DFT results

crystal	space group	system	method	remark	result
NiAs-type IrSb	-	-	LAK	-	density of states within about 0.2 eV of the Fermi level 0.439 states/eV per atom; mean Fermi velocity 8.398 10⁵ m/s
orthorhombic BaSr	Cmmm	-	SG4	-	density of states within about 0.2 eV of the Fermi level 1.130 states/eV per atom; mean Fermi velocity 3.138 10⁵ m/s; Drude plasma energy (mean over directions) 2.577 eV; resistivity times mean free path, ρλ (mean over directions) 28.82 10⁻¹⁶ Ω m²
rhombohedral Ti2PdAl3	R-3m	using the Zr2PdAl3 cell parameters	HSE12s	-	density of states within about 0.2 eV of the Fermi level 0.319 states/eV per atom; spin polarisation near the Fermi level -35.63 %; largest spin moment on one atom 1.285 μB
tetragonal Mo5GeSi4	P4/mmm	-	DFT-LDA	doubtful	density of states within about 0.2 eV of the Fermi level 1.081 states/eV per atom
ScV2N3	Immm	-	HSE06 hybrid DFT	-	density of states within about 0.2 eV of the Fermi level 0.432 states/eV per atom
tetragonal BaZn2GeSi	I4mm	-	LDA (VWN)	-	density of states within about 0.2 eV of the Fermi level 0.204 states/eV per atom
tetragonal Ta2Pb	I4/mmm	-3.6% biaxial strain parallel to (110), zero out-of-plane strain	MS2	-	density of states within about 0.2 eV of the Fermi level 0.384 states/eV per atom; mean Fermi velocity 5.378 10⁵ m/s; energy relative to the unstrained cell 69.37 meV/atom; mean in-plane stress, positive in tension -17.61 GPa
GePtO4	Cmmm	on the lattice of SnPtO4	DFT (PBEsol)	-	density of states within about 0.2 eV of the Fermi level 0.149 states/eV per atom
rhombohedral CaCu4P2	R-3m	-	DFT (PBEsol)	-	density of states within about 0.2 eV of the Fermi level 0.212 states/eV per atom; shear modulus (Hill average) 35.97 GPa; Young's modulus (Hill average) 96.85 GPa; elastic constant C11 204.0 GPa; elastic constant C12 97.02 GPa; elastic constant C13 54.59 GPa
Fe5Ga	C2/m	+0.8% uniaxial strain along [010]	HSE06 hybrid DFT	-	density of states within about 0.2 eV of the Fermi level 0.355 states/eV per atom; spin polarisation near the Fermi level -37.06 %; largest spin moment on one atom 3.073 μB; energy relative to the unstrained cell 0.606 meV/atom; uniaxial stress, positive in tension 1.776 GPa
NiAs-type ScTe	P63/mmc	+3% uniaxial strain parallel to [11-20]	DFT-LDA	-	density of states within about 0.2 eV of the Fermi level 0.805 states/eV per atom; energy relative to the unstrained cell 4.999 meV/atom; uniaxial stress, positive in tension 1.986 GPa
orthorhombic V5Mo	Cmmm	-	DFT (PBEsol)	-	density of states within about 0.2 eV of the Fermi level 1.397 states/eV per atom
YPdAg4	R3m	-	DFT (PBEsol)	-	density of states within about 0.2 eV of the Fermi level 0.532 states/eV per atom; shear modulus (Hill average) 41.34 GPa; Young's modulus (Hill average) 110.7 GPa; elastic constant C11 174.2 GPa; elastic constant C12 92.91 GPa; elastic constant C13 79.07 GPa
CdI2-type PdTe2	-	-1% uniaxial strain parallel to [11-20]	rev-vdW-DF2	-	density of states within about 0.2 eV of the Fermi level 0.514 states/eV per atom; mean Fermi velocity 6.291 10⁵ m/s; energy relative to the unstrained cell 0.601 meV/atom; uniaxial stress, positive in tension -0.746 GPa
rhombohedral Au2Cu2SnSb	R3m	-	rev-vdW-DF2	-	density of states within about 0.2 eV of the Fermi level 0.378 states/eV per atom
orthorhombic NbCu	Cmcm	-	HISS+SOC	-	density of states within about 0.2 eV of the Fermi level 0.549 states/eV per atom
orthorhombic YMgAl	Imma	-	AM05	-	density of states within about 0.2 eV of the Fermi level 0.820 states/eV per atom
cubic MnCo2Al	Fm-3m	biaxially strained by +2.4% in the (111) plane	PBEsol+SOC	-	density of states within about 0.2 eV of the Fermi level 0.607 states/eV per atom; largest spin moment on one atom 2.707 μB; largest orbital moment on one atom, in size 0.016 μB
rhombohedral Hf2Mn3Fe	R-3m	+2% uniaxial strain parallel to [0001]	r2SCAN meta-GGA	-	density of states within about 0.2 eV of the Fermi level 0.694 states/eV per atom; spin polarisation near the Fermi level 61.20 %; largest spin moment on one atom 1.978 μB
Zr3NbN4	Pm-3m	on the lattice of Ti3NbN4	r2SCAN meta-GGA	-	density of states within about 0.2 eV of the Fermi level 0.323 states/eV per atom
Ti8CN	Fm-3m	-	TPSS	-	density of states within about 0.2 eV of the Fermi level 1.276 states/eV per atom
Ga2In2AsSb3	R3m	-	LAK	-	density of states within about 0.2 eV of the Fermi level 0.048 states/eV per atom
hexagonal SnGe	P63mc	-	r2SCAN meta-GGA	-	density of states within about 0.2 eV of the Fermi level 0.019 states/eV per atom
orthorhombic WTaNbMo3	Cmm2	-	DFT (PBEsol)	-	density of states within about 0.2 eV of the Fermi level 0.525 states/eV per atom; shear modulus (Hill average) 100.8 GPa; Young's modulus (Hill average) 267.2 GPa; Drude plasma energy (mean over directions) 7.171 eV; resistivity times mean free path, ρλ (mean over directions) 7.919 10⁻¹⁶ Ω m²; Poisson's ratio (Hill average) 0.326
NiAg5	Cmmm	+1.5% biaxial strain in the (001) plane	r2SCAN meta-GGA	-	density of states within about 0.2 eV of the Fermi level 0.349 states/eV per atom; energy relative to the unstrained cell 1.588 meV/atom; mean in-plane stress, positive in tension 0.987 GPa
hexagonal PdTe	-	+1.2% uniaxial strain parallel to [1-100]	v2-sregTM	-	density of states within about 0.2 eV of the Fermi level 0.530 states/eV per atom; mean Fermi velocity 5.575 10⁵ m/s
tetragonal ScMo5	P4/mmm	-	r2SCAN-L	-	density of states within about 0.2 eV of the Fermi level 0.795 states/eV per atom
tetragonal ScGeS	P4/nmm	-	r2SCAN meta-GGA	-	density of states within about 0.2 eV of the Fermi level 0.298 states/eV per atom; Drude plasma energy (mean over directions) 5.694 eV; Drude plasma energy (in the basal plane) 6.897 eV; Drude plasma energy (along c) 1.464 eV; resistivity times mean free path, ρλ (mean over directions) 15.28 10⁻¹⁶ Ω m²; resistivity times mean free path, ρλ (in the basal plane) 10.67 10⁻¹⁶ Ω m²
orthorhombic MgRuAl	Pmmm	-	HISS	-	density of states within about 0.2 eV of the Fermi level 0.216 states/eV per atom; spin polarisation near the Fermi level 15.01 %; shear modulus (Hill average) 57.41 GPa; Young's modulus (Hill average) 145.9 GPa; largest spin moment on one atom 0.512 μB; Poisson's ratio (Hill average) 0.271
tetragonal Mg2YPt2	I4/mmm	-	r2SCAN+SOC	-	density of states within about 0.2 eV of the Fermi level 0.456 states/eV per atom
cubic AuAl	Pm-3m	-	optB88-vdW	-	density of states within about 0.2 eV of the Fermi level 0.383 states/eV per atom; mean Fermi velocity 10.23 10⁵ m/s
Ti2S2SeTe	P3m1	-	r2SCAN+rVV10+SOC	-	density of states within about 0.2 eV of the Fermi level 0.388 states/eV per atom